{"compound": "ordered Ba0.75Sr0.25C2", "space_group": "C2, #5", "method": "DD-RSH-CAM+SOC", "calculated direct gap Eg,dir [eV]": 4.879}
{"compound": "CsKS", "space_group": "P42/mmc", "system": "on the lattice of CsRbS", "method": "r²SCAN", "calculated direct gap Eg,dir [eV]": 2.200}
{"compound": "Ba2TiPbO6", "space_group": "Amm2, #38", "method": "r²SCAN", "calculated direct gap Eg,dir [eV]": 1.515}
{"compound": "AgZn3InS5", "space_group": "P1, #1", "system": "at 4 GPa", "method": "GGA-PBEsol", "calculated direct gap Eg,dir [eV]": 1.324}